Computed values

CsErZnO3 [Cmcm] by DFT (r2SCAN) → K0 58 GPa
rhombohedral Zn4SeS3 [R3m, No. 160], Cl(i) by the study of a defect (r2SCAN, against HSE06's band edges) → defect formation energy for a midgap Fermi level, minimized over the allowed atomic chemical potentials 3.41 eV, energy to form the interstitial from its elemental reservoir at a mid-gap Fermi level 2.19 eV
rhombohedral Ni5Ba6O15 [R32, No. 155] by DFT (r2SCAN) → ρ 6.22 g/cm³, decomposition energy (negative if stable) 11 meV/atom, cohesive energy per atom 5.03 eV atom⁻¹
tetragonal Sn3La6N2 [I4/mmm, No. 139] by DFT (r2SCAN) → magnetization M 0.0 μ_B/atom